amorphous InGaZnO_x (In/Ga/Zn molar ratio 1/4/1), O atom (bonded to 3 Ga and 1 Zn; to 2 Ga and 1 Zn without the defect; 3.33 Å from the defect) at an O vacancy holding one H (charge +1; as H on metal; the missing O was bonded to 1 In, 1 Ga and 1 Zn; nearest metals Ga at 1.9 Å, In at 2.2 Å, Zn at 2.2 Å, Ga at 3.4 Å and Ga at 3.6 Å) by r²SCAN (remark: not checked against measurements; a learned potential made the glass; without the cell's charged background, about 0.2 eV higher per unit of positive charge; with the core hole its sign may differ) → initial-state O 1s binding-energy shift (relative to its element's mean in the defect-free film) 0.60 eV, initial-state O 1s binding-energy shift (relative to the same atom without the defect) 0.42 eV